amorphous 3:2:1 indium-gallium-zinc oxide, O atom (bonded to 2 In and 1 Ga at 1.86 to 2.18 Å), sample 5, generated by quenching, no defect introduced
functional: LAK on r2SCAN geometries
remark: such values missed their lab check; a learned potential made the glass
C_Q (e²qQ/h) of ¹⁷O: 2.61 MHz

TiN(001)/a-SiO2/TiN(001) (+1.7 O/nm²), O atom (bonded to 2 Si at 1.57 to 1.59 Å with an angle of 154°; 2.5 Å from the defect's centre; 3.4 Å into the amorphous SiO2 from the electrode's outer plane) at interstitial O (1.8 Å into the amorphous SiO2 from the electrode's outer plane) in a stack
functional: PBEsol ΔSCF on r2SCAN geometries
remark: atoms' shifts narrowly missed their lab check; one small model of the interface
O 1s binding energy shift with respect to the same atom without the defect: -0.03 eV
initial-state O 1s binding energy shift relative to the same atom in the defect-free structure: -0.51 eV
final-state relaxation contribution to the O 1s BE shift vs. the same atom with no defect: 0.48 eV

α-Al2O3 (space group R-3c), Ge on Al's site next to a vacancy of O, net spin 0 μB at charge +3 and 1 μB at charge +2, in a metastable form at charge +2
functional: r²SCAN
remark: one charge is never the lowest (negative U); the pair isn't bound at some charges
generalized coordinate change ΔQ, charge states +3/+2: 2.08 amu^½ Å
max. atomic displacement, +3/+2: 0.17 Å

α-cristobalite SiO2(101) terminated by 4.9 non-geminal single silanol groups per nm², reaction O-Ni(acac)* + N2H4 → O-Ni(NHNH2)* + Hacac (co-reactant's ligand exchange; following O-H* + Ni(acac)2 → O-Ni(acac)* + Hacac; the grafted Ni is bonded to one O and one OH of the surface), 1.63 nm² surface cell
functional: HSE06-D3(BJ)//r2SCAN+rVV10
remark: r2SCAN+rVV10 missed its lab check on barriers; a spin crossing wasn't calculated
energy barrier measured from the adsorbed state: 1.20 eV
energy of the transition state above the separated reactants: 0.26 eV
barrier of the reverse reaction, largest rise from a local minimum to a saddle point: 0.00 eV
energetic span δE, max(Ej − Ei) with state j after state i, desorption included: 2.51 eV

bare Ti(0001), ordered monolayer of the thiol C10H5F17S (R-SH → RS* + ½ H2, R = 1H,1H,2H,2H-perfluorodecyl), 2.69 molecules per nm², 1 per cell
functional: rev-vdW-DF2
remark: this kind of calculation missed its lab check; r2SCAN+rVV10's magnetism here may be an artefact; without spin, though the layer may be magnetic
height of the monolayer's topmost atom above that of the uncoated surface, excluding hydrogen atoms: 11.6 Å

Si3N4 (amorphous, 4.3 NH2 + 4.3 NH per nm²), F atom (in C4F5; bonded to C; F-C 1.37 Å; one of 3 alike) of reacted hexafluorobutadiene (split into C4F5 (on N) and F (on Si)), adsorbate coverage of 0.86 per nm²
functional: HSE06 ΔSCF on r2SCAN+rVV10 geometries
remark: not checked against measurements; one small patch, and a learned potential made the glass; the surface is metastable, as it has a lower form; other products may be lower; less sure, as electrons probably drifted into a level that the hole pulls down
core-level F 1s binding-energy shift (relative to F bonded to C in gaseous C4F6, a weighted mean over 6 such atoms): -3.10 eV

amorphous In-Ga mixed oxide with a molar In-to-Ga ratio of 1:1, O atom (bonded to 1 In and 2 Ga; 3.26 Å from the defect) at an O vacancy (charge +2; the missing O was bonded to 1 In and 2 Ga; nearest metals In at 2.4 Å, Ga at 2.9 Å, In at 3.3 Å, Ga at 3.4 Å and Ga at 3.5 Å)
functional: HSE06 on r2SCAN geometries
remark: such values missed their lab check; a learned potential made the glass; includes a lasting rearrangement of the glass
C_Q (e²qQ/h) of ¹⁷O: 4.85 MHz

clean Pd(111), Cl atom (bonded to 3 Pd of the surface) of reacted ClF3 (split into Cl (on Pd) and 3 × F (on Pd)), adsorbate coverage of 0.95 per nm²
functional: r2SCAN ΔSCF on r2SCAN+rVV10 geometries
remark: its lab check passed, but had no case like this; other products may be lower
EB(Cl 2p3/2) (EF = 0, calibrated to one experimental line): 197.99 eV